First-principles data

At the r²SCAN+rVV10 level, Dy<sub>4</sub>Te<sub>3</sub>S<sub>4</sub> in C2/m shows a shear modulus of elasticity of 29 GPa and a Young modulus of 74 GPa.

At the r2SCAN meta-GGA level, ordered Cd<sub>0.5</sub>Zn<sub>0.5</sub>Sb in P2<sub>1</sub>2<sub>1</sub>2<sub>1</sub> shows a shear modulus of elasticity of 26 GPa and a Young modulus of 67 GPa.

At the DFT (PBEsol) level, Nb2RuB2 in P4/mnc shows a shear modulus of elasticity of 159 GPa and a Young modulus of 404 GPa.

At the r2SCAN meta-GGA level, Sc<sub>5</sub>O<sub>7</sub> in C2/m shows a shear modulus of elasticity of 94 GPa and a Young modulus of 242 GPa.

According to r²SCAN+U, Ga<sub>4</sub>V<sub>2</sub>O<sub>9</sub> in C2/m has a shear modulus of elasticity of 58 GPa and a Young modulus of 156 GPa.

At the r2SCAN meta-GGA level, Ti2ZnGe3 in Amm2 shows a shear modulus of elasticity of 75 GPa and a Young modulus of 186 GPa.

According to DFT (PBEsol), alpha-Y<sub>2</sub>TiO<sub>5</sub> has a shear modulus of elasticity of 69 GPa and a Young modulus of 178 GPa.

At the r2SCAN meta-GGA level, Ta<sub>5</sub>Al<sub>3</sub>B in P6<sub>3</sub>/mcm shows a shear modulus of elasticity of 138 GPa and a Young modulus of 336 GPa.